We ran VASP (HSE06, coarse mesh) on GaInAs2 under −0.7% strain and found that its log10 of the direct Auger recombination coefficient for holes is -27.72 cm⁶/s and its energy of the lowest X or L valley above the Γ valley is 0.576 eV. When GaIn3As3P under −1% strain is calculated with VASP (HSE06, coarse mesh), the log10 of the direct Auger recombination coefficient for holes is -28.42 cm⁶/s and the energy of the lowest X or L valley above the Γ valley is 0.468 eV. When In2AsP under +1% strain is calculated with VASP (mBJ), the log10 of the direct Auger recombination coefficient for holes is -28.82 cm⁶/s and the energy of the lowest X or L valley above the Γ valley is 0.865 eV. When GaIn3Sb4 under −1% strain is calculated with golden rule with model ε(q) on k·p from HSE with spin-orbit coupling, exact exchange interpolated by composition, the log10 of the direct Auger recombination coefficient for holes is -26.30 cm⁶/s.